compound  space group  theory  volume [Å³/atom]
CuAsTe3  Cmc21  hybrid DFT (HSE06)  28.2